PET-OMat-S (machine-learned potential) run on Zr3AlO (space group Cmcm) finished: bulk modulus = 128 GPa
r2SCAN+rVV10 run on Cs2ThI6 (space group P-3m1), (10-10) surface, 7.2 Å film finished: ionization energy = 5.8 eV
DFT (LDA) run on ScCr2Ga4 (space group I4/mmm) (remark: doubtful: it includes the strain energy of another functional's geometry) finished: formation energy = -0.3 eV per atom
HSE12s run on ordered Mg0.2Cd0.8Se(0 1 0) slab (space group Cm), 4.3 Å film finished: ionization energy = 6.5 eV
r2SCAN+SOC run on SrLa3Al8 (space group Cm) finished: density of states within about 0.4 eV of the Fermi level = 0.516 states/eV per atom
DFT-PBEsol run on ScTiIr (space group Pnma) finished: calculated band gap = 0.0 eV
DFT-r2SCAN run on TaNb4Ga3(1 0 1) slab (space group I4/mcm), 4.5 Å film finished: calculated band gap = 0.0 eV
DFT-r2SCAN run on Rb3PoH (space group R-3m), point defect O_i[0], 35-atom cell, from the pure elements finished: formation energy = -0.1 eV
HISS run on CoC4N2H4Cl2, Si substituting for C in a sheet, 1 in 8 (remark: doubtful: the run may have ended in a false, metastable or unconverged electronic or spin state) finished: ionization energy = 6.7 eV
DFT-HSE06 run on MoNi9Ga2 (space group P4/mmm), neutral Ga vacancy, 48-atom cell finished: density of states within about 0.4 eV of the Fermi level = 0.481 states/eV per atom
DFT (LDA) run on NaMg2AlSeS3 (space group Cm) finished: volume = 23 Å³ per atom
r2SCAN+rVV10 run on W3MoSe2Te6 (space group P3m1), point defect V_Se[0] (site 1 of 2), 36-atom cell finished: mean outward shift of the defect site's first shell of neighbours = 0.023 Å, largest shift of a host atom = 0.116 Å